Formula	Space group	System	Method	Remark	Result
Pb$_3$SSe$_2$	No. 2	-	TPSSh	-	calculated widest gap in the density of states around E$_F$ 0.806 eV; calculated HOMO-LUMO energy gap ΔE$_{HL}$ 0.806 eV
Hf$_5$Ru$_4$In	No. 123	(1 0 1) facet, 9.4 Å film	MS-PBEl	doubtful: it includes the strain energy of another functional's geometry	surface energy per unit area 2.5 J m⁻²
anticotunnite Mg$_2$Si	-	(0 0 1) facet, 16.0 Å film	HSE06 hybrid DFT	doubtful: it includes the strain energy of another functional's geometry	surface energy per unit area 0.8 J m⁻²
In2Ga6P7As	Cm	-	HSE06 hybrid DFT	-	calculated widest gap in the density of states around E$_F$ 1.780 eV; calculated HOMO-LUMO energy gap ΔE$_{HL}$ 1.780 eV
HfCu$_4$Zn	No. 216	Zr substitutional on Hf, 1 in 4	r2SCAN+SOC	-	density of states within about 0.4 eV of the Fermi energy 0.280 states/eV per atom
W$_2$CoPt	No. 139	(1 0 0) facet, 7.5 Å film	HSE03+SOC	-	E$_{vac}$ − E$_F$ 4.6 eV
ordered In$_{0.5}$Ga$_{0.5}$As	No. 115	(1 0 0) facet, 18.7 Å film	mBEEF	-	electron affinity 4.4 eV
LaNi$_4$B	No. 162	-	BEEF-vdW	-	density of states within about 0.4 eV of the Fermi energy 0.605 states/eV per atom
SrAuCuGe$_2$	No. 119	-	DFT (PBEsol)	-	cell volume per atom 20 Å^3/atom
FeAl$_3$	No. 136	Os substitutional on Fe, 1 in 8	HSE06 hybrid DFT	-	lattice parameter a 6.244 Å; cell length c 6.315 Å; mean distance between the dopant and its 9 nearest neighbours 2.509 Å; relative variation of the volume per atom 2.108 %
PdAu$_4$Ag$_3$	-	(100)-cut slab, about 10 Å thick ({110} on the underlying tetragonal axes), with Li for the outermost Ag	optB88-vdW	-	E$_{vac}$ − E$_F$ 4.6 eV
Be$_2$Zn$_3$SSe$_4$	No. 119	-	DFT (PBEsol)	-	second-order elastic constant C$_{13}$ 57.27 GPa; second-order elastic constant C$_{33}$ 108.8 GPa; second-order elastic constant C$_{44}$ 46.52 GPa; ν$_H$ 0.286; polycrystalline longitudinal sound velocity 5.044 km/s; transverse acoustic velocity v$_T$ in polycrystalline form 2.760 km/s
ZrNbMn$_2$	No. 123	(1 1 0) facet, 8.7 Å film	DFT (PBEsol)	-	average nearest-neighbor distance 2.572 Å; distance between the top and bottom atomic planes of the slab 6.913 Å; shortest nearest-neighbor distance 2.518 Å
La3AuZn2	P4/mmm	(110) surface, 10.5 Å film	LDA (VWN)	doubtful: it includes the strain energy of another functional's geometry	surface energy per unit area 1.0 J m⁻²
Ba$_3$SrSnS$_5$	No. 8	-	HSE06 hybrid DFT	-	median optical transition energy 5.597 eV
Mg$_4$Al$_7$Ge	No. 5	far pair	r2SCAN meta-GGA	-	lattice parameter a 5.846 Å; b lattice parameter 24.99 Å; cell length c 5.870 Å; closest separation of the Ge atom pair 5.101 Å